First-principles data

one-shot HSE06 on r2SCAN+rVV10 orbitals and geometries predicts that a vacuum-separated ZrO₂ (110) slab containing 5 cation planes and constructed from the tetragonal structure (space group P42/nmc) (indexed on a 3.6 × 3.6 × 5.2 Å cell, bare, held to its symmetry) (remark: not checked against measurements; keeps its phase only while its symmetry is held; the k-mesh can miss a band edge) has an ionisation energy (mean of both faces) of 8.16 eV, a mean of the top- and bottom-surface EAs of 3.39 eV and a theoretical VBM–CBM gap (counting any surface states) of 4.78 eV.
one-shot HSE06 on r2SCAN+rVV10 orbitals and geometries gives a substrate-free Hf₀.₅Zr₀.₅O₂ film with a thickness of 2 cation layers, cut parallel to the (111) plane of the polar Pca21 crystal (polar axis c, Hf and Zr in alternate planes, with 1 × (OH⁻ added on the positive face and H⁺ added on the negative face) per 45 Å² cell) (remark: not checked against measurements; sensitive to the arrangement of H; the k-mesh can miss a band edge) an IE (positive polar face) of 7.38 eV, an ionisation potential at the negatively polarised face of 6.99 eV, an electron affinity (positive polarization face) of 2.07 eV, an electron affinity χ of the negatively poled surface of 1.68 eV and a theoretical VBM–CBM gap (counting any surface states) of 5.31 eV.
r2SCAN+rVV10 gives a freestanding HfO₂ membrane with (110) faces and 5 cation layers, derived from the monoclinic P21/c polymorph (bare) (remark: not checked against measurements; the k-mesh can miss a band edge) an IE (higher-E_vac face) of 5.67 eV, an E_vac − E_VBM at the surface with the lower E_vac of 5.63 eV, an EA (higher-vacuum-level surface) of 1.81 eV, an electron affinity of the surface with the lower vacuum level of 1.77 eV and a theoretical VBM–CBM gap (counting any surface states) of 3.86 eV.
r2SCAN+rVV10 gives a freestanding anatase (I41/amd) TiO₂ (101) slab with 5 cation layers (bare) (remark: the same calculation in HSE06 missed its lab check; the k-mesh can miss a band edge) an IP (bulk VBM, average of both sides) of 7.74 eV.